Computed values

When unstrained HfTiO4 (Pbcn) is measured, the density is 7.21 g/cm³. At the DFT-PBEsol level, monoclinic HfTiO4 (hafnium titanate) (No. 12) (ε_[010] = +1.5%, uniaxial) shows an a-axis length of 10.73 angstrom, a length of lattice vector b of 3.977 angstrom, a lattice constant c of 7.682 angstrom, a mass density of 6.290 g/cm3, a mean NN distance of 1.943 angstrom and a smallest first-neighbour distance of titanium of 1.870 angstrom.

At the DFT-PBE level, rhombohedral Ba4PdO6 (No. 167) ((10-10)-plane biaxial strain: +2.4%) shows a mean atomic volume of 18.3 Å³/atom.

According to DFT-PBEsol, monoclinic BaCaHf2O6 (No. 6) (ε_[010] = +0.75%, uniaxial) has an E_strained − E_unstrained of 0.526 meV atom⁻¹ and a uniaxial stress (+ tensile, − compressive) of 1.621 GPa.

According to DFT-PBEsol, rhombohedral MgSnSSe (No. 160) has a mean atomic volume of 22.2 Å³/atom.

At the DFT-PBEsol level, Fe3Co5 (Amm2) (-1.2% biaxial strain in the (001) plane) shows a magnetic moment per atom of 1.86 μB per atom.

At the DFT-PBEsol level, a 2D sheet of MnBi2S4 (biaxial in-plane strain ε = -0.5%) shows a magnetic moment per atom of 0.71 μB per atom.

According to DFT-PBE, trigonal TiSiC2 (No. 156) (at a pressure of 9 GPa) has a static εr of 19.2.

At the WC level, a 2D sheet of WMoSe4 (biaxial in-plane strain ε = +2%) shows a mh* (harmonic average over directions) of 0.502 m₀, an E_strained − E_unstrained of 10.30 meV atom⁻¹ and an average in-plane stress (tensile positive) of 2.707 N/m.

According to SevenNet-0 (machine-learned potential), AuTaO4 (P2/c) (remark: without LO-TO splitting) has a top zone-centre optical mode of 797 cm⁻¹.

At the DFT-PBE level, Nb2WMoO8 (C2/m) (+2.4% biaxial strain in the (100) plane) shows a magnetic moment per atom of 0.09 μB per atom.

According to GW (G0W0 from PBE), PbSnSSe (Pm) has a calculated direct gap Eg,dir of 1.066 eV.

At the DFT-PBE level, ZrHfSi4 (F222) shows a mass density of 6.424 g/cm3, a mean NN distance of 2.653 angstrom, an a-axis length of 5.089 angstrom, a length of lattice vector b of 8.668 angstrom, a lattice constant c of 8.955 angstrom and a ⟨d⟩ from the Hf site to its 10 NNs of 2.830 angstrom.

At the MACE-MPA-0 (machine-learned potential) level, cubic WP (tungsten phosphide) (No. 225) shows a ΔE relative to the WC-type structure of 786.4 meV atom⁻¹.

At the PET-OMat-S (machine-learned potential) level, Y3In2Ga3 (P-6m2) shows a G_Hill of 23.14 GPa, a VRH Young's modulus of 59.74 GPa, a stiffness matrix element C11 of 68.40 GPa, a stiffness matrix element C12 of 34.63 GPa, a stiffness matrix element C13 of 32.28 GPa and a stiffness matrix element C33 of 97.22 GPa.

According to LAK, tetragonal In5AlP6 (No. 115) (ε_[001] = +2.4%, uniaxial) has an electron effective mass of 0.13 m₀.

According to DFT-PBEsol, a sheet of GeSe2 has a workfunction of 5.56 eV.